Simulation summary

Zn4Au3CuLa2 (space group #115) / r2SCAN meta-GGA / unscreened Drude plasma energy: 4.54 eV / minimum principal-axis bare plasma energy ħω_p,min: 3.58 eV / ħω of the lowest plasmon: 11.45 eV / Q_LSP (−ε′/ε″) at 633 nm: 0.84 / solar absorptance of an opaque sample: 30 % / luminous transmittance of a 10 nm thick film: 35 %